Calculated properties

Formula & System & Method & Remark & Mean energy of the La f level in the conduction band (above the valence band edge) [eV] & Bottom of the La f level in the conduction band (above the valence band edge) [eV] & Top of the La f level in the conduction band (above the valence band edge) [eV] & Filling of the La f level in the conduction band [%] & Share on La of the La f level in the conduction band [%] \\
\hline
cubic SrTiO$_{3}$ (Pm-3m) with La at 12.5% of the Sr positions and a dopant density of 2.1 × 10²¹ /cm³ & periodic charge-neutral doping, pristine r2SCAN lattice constants, SOC not included & LAK on r2SCAN geometries & not checked against measurements; forms that distort the whole host were lower & 5.21 & 4.89 & 5.34 & 0.0 & 82 \\